Simulation summary

Calculations on the Sc_Hf–Si_Hf pair in o-hafnium oxide in Pca21, no. 29 (minimum-energy configuration at every charge state) with DD-r2SCAN (remark: the pair may not be bound; not checked against measurements) yield a lowest diagonal component of the elastic dipole tensor in its principal axes, for charge state -3 and a Fermi level at the valence band edge (positive if it swells the crystal) of 10.8 eV, a middle eigenvalue of the elastic dipole tensor, charge state -3, EF at the valence band maximum (positive for lattice expansion) of 13.0 eV and a largest principal value of the elastic dipole tensor in charge state -3 with the Fermi level at the VBM (positive for lattice expansion) of 24.1 eV.